At the r²SCAN+rVV10 level, the reaction Ge-O + HBr → Ge-Br + H-O of one molecule with one Ge-O bond in GeO₂ in non-crystalline form (one 1.76 Å bond taken as typical, in a 116° Ge–O–Ge linkage with 4 O on the attacked Ge and 2 Ge on the leaving-group O, on reaching the transition state) (remark: a learned potential made the glass; the highest of 2 saddles; the attacked bond doesn't fully break) shows a distance between the attacked Ge and the leaving O of 1.92 Å, a distance between the attacked Ge and the Br of the molecule of 2.92 Å, a distance d(Br–H) between the molecule's Br and the H being transferred of 2.28 Å and an O(leaving)–H(transferred) distance of 1.01 Å.